Simulation summary

We ran DFT-r2SCAN on SrMgZn2Ge2 [P-3m1] and found that its plasma frequency ω_p is 1.79 eV, its rms Fermi velocity ⟨v_F²⟩^(1/2) is 4.47 ×10⁵ m/s, its ρλ is 76.7 ×10⁻¹⁶ Ω m², its lowest plasma frequency ω_p is 1.07 eV, its ω_p,max is 2.06 eV and its ρ_0λ along the best axis is 59.1 ×10⁻¹⁶ Ω m².
We ran r2SCAN+U on CaCu3Cr2Sb2O12 [Pn-3] and found that its avg. Bader charge (Ca) is 1.61 e, its avg. Bader charge (Cu) is 1.21 e, its avg. Bader charge (Cr) is 1.93 e, its avg. Bader charge (Sb) is 3.08 e and its avg. Bader charge (O) is -1.27 e.
When Y4AgIn [P4/mmm] is calculated with DFT-r2SCAN, the real part of the dielectric function at 633 nm is -1.1 and the imaginary permittivity ε″ at 633 nm is 14.
When Ba2ZnFe2F14 [Pc] is calculated with r2SCAN+U, the energy above the convex hull is 57 meV per atom and the density is 4.58 g/cm³.
We ran DFT-r2SCAN on YRu2IrC [P4/mmm] and found that its DOS(E_F) (with SOC) is 0.33 per eV per atom and its E_coh (SOC) is 6.35 eV atom⁻¹.
When YCu2S3 [C2/m] is calculated with DFT-r2SCAN, the V_zz at the Y nucleus is -5.45 ×10²¹ V/m² and the yttrium electric field gradient (EFG) asymmetry parameter is 0.36.
When FeCoSb4 [P2/m] is calculated with DFT-r2SCAN, the elastic stiffness constant C46 is 0.8 GPa.
We ran DFT-r2SCAN on HfTi5 [P-62m] and found that its interband part of Im ε(ω) at a photon energy of 0.5 eV is 35, its interband part of Im ε(ω) at a photon energy of 0.75 eV is 49, its interband part of Im ε(ω) at a photon energy of 1 eV is 40, its interband part of Im ε(ω) at a photon energy of 1.25 eV is 37, its interband part of Im ε(ω) at a photon energy of 1.5 eV is 32 and its interband part of Im ε(ω) at a photon energy of 2 eV is 30.